crystal & system & theory & Bader charge of Mn [e] & Mn magnetic moment (Hirshfeld) [Bohr magnetons] & total magnetic moment [Bohr magnetons] & shortest Mn–O interatomic distance [Å] & shortest Mn–C interatomic distance [Å] \\
\hline
individual Mn atom on free-standing graphene with a pore-6 defect (six atoms of one ring removed) and 6 O substitutionals on the rim sites & where it lands & r²SCAN+rVV10 & 1.25 & 4.60 & 5 & 1.93 & 2.03 \\